Crystal  Case  Theory  Remark  Result
clean Ru(10-10)  inhibitor layer of aniline (bound by aniline → C6H6N* + ½ H2), 0.92 nm² supercell  rev-vdW-DF2//r2SCAN+rVV10  r2SCAN+rVV10 missed its lab check on layers' densities and losses; its electronic state is in doubt; this form may be reached only by further steps  ΔE_rxn per added molecule, 0 → 1.1 nm⁻² -2.96 eV
bare TiN(100)  reaction Ru(cymene)(chd) → Ru(chd)* + cymene* (Ru(cymene)(chd) = (1,3-cyclohexadiene)(p-cymene)ruthenium) at a full inhibitor layer of bis(dimethylamino)dimethylsilane (bound by SiMe2(NMe2)2 → SiC4H12N* + C2H6N*; 1.1 per nm²), less one molecule per cell,, 1.78 nm² cell  r2SCAN+rVV10  not checked against measurements  reaction energy from the separated reactants to the adsorbed products -1.74 eV
hydroxylated monoclinic HfO2(-111) surface with 2.3 terminal and 2.3 bridging OH groups per nm²  reaction O-H* + MoO2Cl2 → O-MoO2Cl* + HCl at a full inhibitor layer of (dimethylamino)trimethylsilane (bound by SiMe3(NMe2) + H* → SiC3H9* + C2H7N; 3.1 per nm²), less one molecule per cell,, surface cell area 1.31 nm², p = 10 Pa  transition-state theory on optB88-vdW//r2SCAN+rVV10  not checked against measurements; a lower path may exist; from a constrained structure, not a true saddle; the reference layer relaxed to a lower form; the top may be a constrained point on the way into the layer; with estimated vibrations  Arrhenius activation energy referenced to the adsorbed state at 400 °C 1.53 eV; common logarithm of the forward reaction rate coefficient (per second, from the adsorbed state) at 400 °C 1.3; decadic logarithm of the reverse reaction rate constant, k in s⁻¹, at 400 °C 6.9; log10 of the probability of reaction per gas-surface collision at 400 °C -3.5
Ge(100)-(2×1), with one H on each dimer atom  AsH3 adsorbed, 1.28 nm² cell  r2SCAN+rVV10  -  change in the cell's dipole moment on adsorption (positive if its positive end points outward) 0.03 e Å; adsorption-energy ZPE correction 0.03 eV; molar entropy of adsorption (harmonic) at 250 °C and 1 bar -119 J/(mol K)
clean Cu(111)  reaction Ru(PhEt)(Et-chd) → C16H21Ru* + H* (by C-H scission; Ru(PhEt)(Et-chd) = (1-ethyl-1,4-cyclohexadiene)(ethylbenzene)ruthenium), 1.48 nm² supercell  RPBE//r2SCAN+rVV10  r2SCAN+rVV10 missed its lab check on barriers; a lower path may exist  surface reaction barrier starting from the adsorbed state 1.65 eV; TS energy relative to separated reactants 2.32 eV
amorphous Si3N4 with 4.3 NH2 and 4.3 NH per nm², carrying the product of N-H* + MoO2(acac)2 → N-MoO2(acac)* + Hacac  reaction MoO2(acac)* + H2 → MoHO(OH)(acac)*, 2.33 nm² cell  HSE06-D3(BJ)//r2SCAN+rVV10  not checked against measurements; its edge-sharing tetrahedra may be unusually reactive; one patch of a glass that a learned potential made; the precursor's own reaction is doubtful; the reference surface relaxed to a lower form; the slab has a lower form  surface reaction barrier starting from the adsorbed state 1.63 eV; TS energy relative to separated reactants 1.55 eV; reaction energy from the separated reactants to the adsorbed products 0.41 eV
hydroxylated w-ZnO(0001) with 5.6 bridging OH nm⁻²  tetrakis(dimethylamido)hafnium adsorbed on a full inhibitor layer of aniline (bound by aniline + OH* → C6H6N* + H2O; 4.9 per nm²), less one molecule per cell,, 1.44 nm² supercell  transition-state theory on HSE06-D3(BJ)//r2SCAN+rVV10  not checked against measurements; the polar slab has an unscreened field; with estimated vibrations  log10 of the first-order rate constant for molecular desorption in s⁻¹ at 150 °C 11.5; log10 of the first-order rate constant for molecular desorption in s⁻¹ at 250 °C 12.9
0.50 ML O/W(110) in the (2×1) phase (3-fold hollow sites)  Mo(CO)6 adsorbed, 1.13 nm² supercell  r2SCAN+rVV10  not checked against measurements; a bond of the adsorbed molecule is much longer than in the gas  energy change on adsorption of the intact molecule (negative if bound) -1.11 eV
a-Al2O3 (7.2 OH/nm²)  MoO2Cl2 adsorbed on a full inhibitor layer of (dimethylamino)dimethyl(3,3,3-trifluoropropyl)silane (bound by SiMe2(C2H4CF3)(NMe2) + H* → SiC5H10F3* + C2H7N; 1.8 per nm²), 1.11 nm² supercell  rev-vdW-DF2//r2SCAN+rVV10  not checked against measurements; one patch of a glass that a learned potential made; the slab has a lower form  energy change on adsorption of the intact molecule (negative if bound) -0.37 eV
clean Pt(111)  reaction MoCl5 → MoCl4* + Cl* at a full inhibitor layer of pyridine (bound by pyridine → C5H4N* + ½ H2; 4.2 per nm²), less one molecule per cell,, surface cell area 1.67 nm², p = 10 Pa  transition-state theory on rev-vdW-DF2//r2SCAN+rVV10  not checked against measurements; an unconfirmed saddle; its electronic state is in doubt; the inhibitors move aside, over an unknown barrier; the product can fall back, so it assumes a further step that takes 1 s; with estimated vibrations  log10 of the net rate per site in s⁻¹ at 250 °C, ignoring competing reactions 1.3; log10 of the net rate per site in s⁻¹ at 400 °C, ignoring competing reactions -1.5; log10 of the net rate per site in s⁻¹ at 550 °C, ignoring competing reactions -3.7
methylated amorphous SiO2 (a model of SiOCH), with 2.8 Si-CH3 and 1.4 OH per nm²  reaction O-[C3H9Si]* + Ni(dmap)2 → O-Ni(dmap)* + [C3H9Si]dmap (Ni(dmap)2 = bis(1-dimethylamino-2-propoxo)nickel) at a full inhibitor layer of (dimethylamino)trimethylsilane (bound by SiMe3(NMe2) + H* → SiC3H9* + C2H7N; 0.7 per nm²), 1.45 nm² cell, gas at 10 Pa  transition-state theory on rev-vdW-DF2//r2SCAN+rVV10  not checked against measurements; an unconfirmed saddle; one patch of a glass that a learned potential made; the slab may have a lower form; with estimated vibrations  common logarithm of the forward reaction rate coefficient (per second, from the adsorbed state) at 250 °C -8.1
amorphous MoO3, OH coverage 4.1 nm⁻² (native MoOx model)  reaction [C4H12NSi]* + Ru(tmm)(CO)3 → [C4H12NSi]Ru(tmm)(CO)2* + CO (Ru(tmm)(CO)3 = tricarbonyl(trimethylenemethane)ruthenium) at a full inhibitor layer of bis(dimethylamino)dimethylsilane (bound by SiMe2(NMe2)2 + H* → SiC4H12N* + C2H7N; 2.0 per nm²), 1.46 nm² supercell  rev-vdW-DF2//r2SCAN+rVV10  not checked against measurements; one patch of a glass that a learned potential made  reaction energy from the separated reactants to the adsorbed products 0.49 eV; net reaction energy with reactants and products at infinite separation 0.68 eV